{"compound": "low-density non-crystalline InGaZnO4 (mass density 4.75 g/cm³)", "system": "O atom (bonded to 1 Ga and 2 Zn at 1.83 to 1.93 Å), melt-quench model no. 5, without defects", "method": "LAK on r²SCAN geometries", "remark": "such values missed their lab check; a learned potential made the glass", "¹⁷O quadrupole coupling constant (C_Q) [MHz]": 4.38}